DFT-r2SCAN gives ScAl(BO3)2 in R-3 a K_0 of 200 GPa.

DFT-r2SCAN gives Ni2Pt in Immm a K_0 of 228 GPa.

r2SCAN+U gives Sr2NbVO6 in I4/m a K_0 of 170 GPa.

DFT-r2SCAN predicts that Sr2LaGa11O20 in Cm has a K_0 of 117 GPa.

DFT-r2SCAN predicts that Mg3Ir2ZnSi2 in P3m1 has a K_0 of 127 GPa.

r2SCAN+rVV10 predicts that Sr6Au2Ga in Fmmm has a K_0 of 25 GPa.

DFT-r2SCAN predicts that Ta4Nb4Au in I4/mmm has a K_0 of 196 GPa.

DFT-r2SCAN predicts that BaSn4 in Cmcm has a K_0 of 42 GPa.

DFT-r2SCAN gives PrMo2Si2C in P4/mmm a K_0 of 179 GPa.

DFT-r2SCAN gives K2Pb(OH)6 in R-3 a K_0 of 38 GPa.

r2SCAN+U predicts that PtCrTaO6 in P42nm has a K_0 of 245 GPa.

r2SCAN+U gives SrFe2O4 in P21/c a K_0 of 82 GPa.

DFT-r2SCAN predicts that TiCuSi2 in P4/nmm has a K_0 of 141 GPa.

DFT-r2SCAN predicts that SrIr2P2 in C2/c has a K_0 of 146 GPa.

DFT-r2SCAN gives Sc2TeS in P63/mmc a K_0 of 87 GPa.

DFT-r2SCAN predicts that Sc4TiAs5 in I4/m has a K_0 of 98 GPa.

DFT-r2SCAN predicts that CoSbP in P21/c has a K_0 of 136 GPa.

DFT-r2SCAN predicts that CaAg3 in R-3m has a K_0 of 69 GPa.

DFT-r2SCAN gives CaNiCu4 in P-6m2 a K_0 of 113 GPa.

DFT-r2SCAN gives IrSbS in P21/c a K_0 of 148 GPa.

DFT-r2SCAN gives DyCr2Si2 in I4/mmm a K_0 of 103 GPa.

In the lab, C (P63/mmc) shows a bulk modulus of 33 GPa (graphite, 298 K). r2SCAN+rVV10 predicts that 2H graphite (C) has a K_0 of 165 GPa.

r2SCAN+rVV10 predicts that La6SiAs2Te3 in C2/m has a K_0 of 64 GPa.

DFT-r2SCAN gives Fr2TeO2F4 in C2/m a K_0 of 22 GPa.

DFT-r2SCAN predicts that ZrRuTe in F-43m has a K_0 of 151 GPa.

DFT-r2SCAN gives Sc3RuPd2Ga3 in P-62m a K_0 of 125 GPa.

DFT-r2SCAN gives Ni2PtSn4 in R-3m a K_0 of 116 GPa.

DFT-r2SCAN gives Au5In4Ge in P1 a K_0 of 75 GPa.

DFT-r2SCAN predicts that Dy3Os in Pnma has a K_0 of 69 GPa.

r2SCAN+rVV10 gives C8H6N6NiZn in C2/c a K_0 of 20 GPa.

DFT-r2SCAN gives Sc5NiRu4 in P4/mmm a K_0 of 143 GPa.

r2SCAN+rVV10 gives LaSnBi2 in P4/mmm a K_0 of 58 GPa.